| compound | space group | system | theory | remark | result |
|---|---|---|---|---|---|
| Ca3In3Sn2 | Cmcm | (010) surface, 11.6 Å film | HISS | doubtful: it includes the strain energy of another functional's geometry | surface energy 0.44 J/m2 |
| cubic AlAgPdHf(110) | F-43m, No. 216 | thickness t = 11.4 Å | r²SCAN | - | surface energy 1.49 J/m2 |
| SnGeTe2 | Pmc21 | - | OFR2 | doubtful: it includes the strain energy of another functional's geometry | energy of formation -0.12 eV/atom |
| tetragonal AlMnSi(110) | I4mm, No. 107 | thickness t = 4.2 Å | PBEsol | - | net moment 0.66 μB/atom |